Computed values

| Crystal | System | Method | Remark | Defect level (0/-1) above E<sub>V</sub> of a-InGaZnO<sub>4</sub> [eV] | Defect level (-1/-2) above E<sub>V</sub> of a-InGaZnO<sub>4</sub> [eV] |
|---|---|---|---|---|---|
| a Ga vacancy with added H near the interface of amorphous SiO2 on amorphous InGaZnO4 | 2.6 Å into the amorphous InGaZnO4 from interface 1 | HISS | one site in one model; a metastable level in HSE06; includes a wider rearrangement of the stack; the same calculation in HSE06 missed its lab check | 2.04 | 1.80 |